Simulation summary

crystal & case & functional & remark & result \\
\hline
InGaZnO$_{4}$ in the amorphous phase & Ga atom (neighbours O at 1.82, 1.83, 1.98, 1.98 and 2.15 Å; nearest metal In at 3.03 Å; 2.52 Å from the defect) at interstitial H (charge +1; as a hydroxyl; nearest metals Ga at 2.5 Å, In at 2.7 Å, In at 2.8 Å, Ga at 3.1 Å and In at 3.1 Å) & HSE06 ΔSCF on r2SCAN geometries & not checked against measurements; a learned potential made the glass; without the cell's charged background, about 0.2 eV higher per unit of positive charge & Ga 2p chemical shift in binding energy, referenced to the average of all Ga sites in the defect-free film 0.24 eV \\
p(2×2) asymmetric-dimer reconstruction of clean Si(100) & Sn atom (in C6H18N3Sn; bonded to 3 N) of reacted Sn(NMe2)4 (split into C6H18N3Sn (on Si) and C2H6N (on Si)), coverage 0.85 per nm² & HSE06 ΔSCF on r2SCAN+rVV10 geometries & its lab check passed, but had no case like this; its calibration, in a metal, may not carry over; other products may be lower & Sn 3d5/2 BE (vs. E$_{vac}$ of the adsorbate-free surface, one-point calibration to experiment) 491.56 eV \\